First-principles data

Task: estimate the LAK on r2SCAN geometries result for an O atom (bonded to 2 In and 1 Ga; 3.97 Å from the defect) at interstitial H (charge +1; as a hydroxyl; nearest metals In at 2.5 Å, In at 2.7 Å, Ga at 2.7 Å, Ga at 2.9 Å and In at 3.1 Å) in amorphous InGaZnO₄ (remark: such values missed their lab check; a learned potential made the glass).
Answer: ¹⁷O quadrupolar coupling constant C_Q 5.01 MHz